First-principles data

According to PBE, Ni$_{3}$PtSi$_{4}$ [Pmc2$_{1}$, #26] (under biaxial strain of -1.5% in the (001) plane) has a distance from platinum to the furthest atom in its first coordination sphere of 2.795 Å and a strain component in the direction normal to (001) of 1.373 %.
At the PBE level, GeSi2N4 [Cc] (+0.5% biaxial strain in the (010) plane) shows a lattice parameter along the a axis of 6.634 Å, a b-axis length of 9.395 Å, a unit-cell parameter c of 5.769 Å, a density ρ of 4.166 g/cm3, a mean nearest-neighbour distance of 1.772 Å and a minimum first-shell coordination distance d$_{min}$ of Ge of 1.847 Å.